Simulation summary

Ba3AgCdS3F3(116) slab (P-4m2, no. 115); r2SCAN; E_surf 0.57 J m⁻²
Mn4Pt5(110) slab (I4/mmm, no. 139); RPBE (remark: relaxed again to a volume 13% larger than its try's); RPBE ΔE_ads(*O) 0.74 eV; RPBE adsorption energy of CO -0.59 eV; ΔE_O* − ΔE_CO* from RPBE 1.34 eV